First-principles data

## orthorhombic AgAl3 (space group Pmmn), (100) surface, 4.4 Å film
vdW-DF-cx results
remark: doubtful
work function: 4.10 eV

## monoclinic Co2PtNi8 (space group C2/m), (001) surface, 16.1 Å film
BEEF-vdW results
work function: 4.52 eV

## orthorhombic AuAg5Zn6 (space group Cmmm), (010) surface, 19.7 Å film
LDA results
work function: 4.65 eV

## rhombohedral Pt2NiIn4 (space group R-3m), (10-11) surface, 10.9 Å film
r2SCAN results
work function: 4.11 eV

## LuScO2 (space group R-3m), (11-20) surface, 8.6 Å film
sX-LDA results
remark: doubtful
work function: 2.70 eV

## tetragonal Fe4Pd4Ni (space group I4/mmm), (001) surface, 3.6 Å film
r2SCAN results
work function: 4.48 eV

## ordered Ta0.8Nb0.2C, film, in (001) orientation,, about 9 Å thick
HSE06 results
work function: 3.39 eV

## SrAuAs (space group P63/mmc), (11-20) surface, 6.7 Å film
TM results
remark: doubtful
work function: 3.95 eV

## Hf2TaSi2, (100) film, about 14 Å thick (on the ordered crystal's own axes)
rev-vdW-DF2 results
work function: 4.20 eV

## orthorhombic Pt2Cu5Ge (space group Pbam), (100) surface, 13.1 Å film
PBEsol results
work function: 4.72 eV

## rhombohedral NiCuAl3 (space group R3m), (11-20) surface, 8.3 Å film
HISS results
work function: 4.29 eV

## tetragonal ZrAu2Al2 (space group P4/nmm), (100) surface, 8.1 Å film
r2SCAN results
work function: 4.56 eV

## rhombohedral YZrN2 (space group R-3m), (11-20) surface, 13.2 Å film
r2SCAN results
work function: 2.26 eV

## orthorhombic BaPtPdAl2 (space group Cmme), (110) surface, 6.7 Å film
r2SCAN results
work function: 3.32 eV

## trigonal NbV5 (space group P-3m1), (10-10) surface, 3.7 Å film
r2SCAN results
work function: 4.18 eV

## BaMgIn3, film, in (100) orientation,, about 7 Å thick, with Tl for the outermost In
LDA results
work function: 3.51 eV